Calculated properties

With RPBE//rev-vdW-DF2, we obtain for MoCl4 adsorbed on C2H5-precovered Mo(110) with 3.6 C2H5 per nm² (1.12 nm² cell) (remark: the same calculation in rev-vdW-DF2 missed its lab check on clean surfaces; it may split as it lands) a binding energy to the surface (negative if bound) of -1.75 eV. Calculations on Hf(NMe2)4 on bare TaC(100) (coverage 0.78 per nm², intact) with r²SCAN+rVV10 (remark: this method missed its lab check) yield a ΔE_ads (negative means binding) of -3.67 eV.